Computed values

crystal & symmetry & case & theory & remark & result \\
\hline
H/Si$_{0.5}$Ge$_{0.5}$(100)-(2×1) (two H per dimer, one on each atom) & - & reaction aniline → NHPh* + H* (by N-H scission, opening one of the surface's Si-Ge bonds), supercell area of 1.22 nm² & rev-vdW-DF2//r²SCAN+rVV10 & r2SCAN+rVV10 missed its lab check on barriers; one random arrangement of the alloy & ΔE‡ (from the adsorbed state) 0.84 eV; E$_{TS}$ − E(separated reactants) 0.45 eV \\
the gas-phase dissociation SbFCl⁺ → SbF + Cl⁺ & - & - & ωB97M-V//ωB97X-D3(BJ) & not checked against measurements & 0 K dissociation energy 7.86 eV \\
zinc-blende InP & F-43m & O on P's site, net spin 0 μB at charge +1 and 1 μB at charge 0 & HISS & this method missed its lab check & transition level ε(0/+1) measured from the VBM 1.40 eV; transition level ε(0/+1) measured down from the CBM 0.33 eV \\
gaseous CH3CF3⁺ & - & doublet, cation of: 1,1,1-trifluoroethane & ωB97X-D3(BJ) & - & CH$_{3}$ group charge (Hirshfeld) 0.44 e; Hirshfeld charge of the C atom with no attached H 0.37 e; Hirshfeld atomic charge of each F 0.06 e; CH$_{3}$ group Hirshfeld spin population 0.49; Hirshfeld spin population on the C atom not bonded to H 0.21; Hirshfeld N$_{α}$ − N$_{β}$ for each F atom 0.10 \\